At the r²SCAN level, Cu_Zr substitutional defect in amorphous ZrB₂ (mean across local environments, one per site) (remark: not checked against measurements; a learned potential made the glass; some hops differ from the host atom's; sites were chosen for an easy hop of the host's atom) shows a binding energy to a neighbouring Zr vacancy (positive if they attract) of 0.19 eV.